Computed values

We ran GGA-PBEsol on the (1 0 0) surface plane of Rh-Ag-Zn compound RhAg$_2$Zn$_5$ [I4/mmm, #139] (5.9-Å-thick slab) and found that its surface energy γ is 1.33 J m⁻².
When the (1 0 0) surface plane of Cu-In-Ga compound CuInGa$_3$ [P2$_1$/m, #11] (11.9-Å-thick slab) is calculated with SevenNet-0 (machine-learned potential), the surface energy γ is 0.41 J m⁻².
When the (100) surface of Mg2Zn3Se5 [I-4m2] (8.1 Å film) is calculated with PET-MAD-S 1.6 (machine-learned potential), the surface energy γ is 0.48 J m⁻².
We ran HSE06 hybrid DFT on the (1 0 0) surface plane of Ag$_2$B$_2$SSe$_3$ [C2, #5] (13.5-Å-thick slab) and found that its surface energy γ is 0.41 J m⁻².
We ran PET-OMAD-S (machine-learned potential) on the (11-20) surface plane of Ag-Au-In compound Ag$_2$AuIn [P3m1, #156] (7.5-Å-thick slab) and found that its surface energy γ is 0.77 J m⁻².
When the (010) surface of CaZn2AlSi [Imm2] (12.3 Å film) is calculated with PET-OMat-S (machine-learned potential), the surface energy γ is 0.86 J m⁻².
When the (001) surface of SrPtIn [P213] (14.0 Å film) is calculated with PET-OMat-S (machine-learned potential), the surface energy γ is 0.64 J m⁻².
When the (11-20) surface plane of Ta$_2$V$_2$CN$_3$ [P3m1, #156] (7.8-Å-thick slab) is calculated with HSE06 hybrid DFT (remark: doubtful: it includes the strain energy of another functional's geometry), the surface energy γ is 1.35 J m⁻².
We ran DFT-LDA on the (1 1 0) surface plane of Ru-Co-Ni-Al compound Ru$_3$CoNiAl$_5$ [P4mm, #99] (6.3-Å-thick slab) (remark: doubtful: it includes the strain energy of another functional's geometry) and found that its surface energy γ is 2.64 J m⁻².
We ran PET-OMAD-S (machine-learned potential) on the (1 1 1) surface plane of titanium antimonide Ti$_3$Sb [Pm-3m, #221] (9.5-Å-thick slab) and found that its surface energy γ is 1.40 J m⁻².
We ran r2SCAN meta-GGA on the (1 1 0) surface plane of Hf-Pt-Pd compound Hf$_2$Pt$_3$Pd [P4mm, #99] (7.2-Å-thick slab) and found that its surface energy γ is 1.55 J m⁻².
When the (1 0 0) surface plane of La-Sc-Al compound LaSc$_2$Al$_2$ [P4/mbm, #127] (4.3-Å-thick slab) is calculated with r2SCAN+D3(BJ)-ATM+SOC (remark: doubtful: it includes the strain energy of another functional's geometry), the surface energy γ is 1.50 J m⁻².